{"formula": "RbZn4(BO3)3", "sg": "P2/c", "case": "interstitial H, in the growth that favours it most", "xc": "r²SCAN with HSE06 band edges", "defect formation energy at mid-gap [eV]": 0.61}